According to r2SCAN+rVV10, Bi1 K1 Rb2 (P63/mmc) has a CBM effective mass of 0.12 m_0.
At the r2SCAN+rVV10 level, Br6 K1 Rb5 (C2/m) shows a CBM effective mass of 0.39 m_0.
According to r2SCAN+rVV10, Au1 I3 (P-1) has a CBM effective mass of 0.51 m_0.
According to r2SCAN+rVV10, Gd1 Li1 Pb1 Se3 (C2/m) has a CBM effective mass of 0.41 m_0.
At the r2SCAN+U level, double perovskite Sr2FeNbO6 (I4/m) shows a CBM effective mass of 2.50 m_0.
According to r2SCAN+rVV10, Cu1 Se3 Sm1 Sr1 (Cmcm) has a CBM effective mass of 0.62 m_0.
According to r2SCAN+rVV10, K2 S2 (P-62m) has a CBM effective mass of 0.52 m_0.
According to r2SCAN, Cu2 S5 Sn2 Zr1 (C2/m) has a CBM effective mass of 0.55 m_0.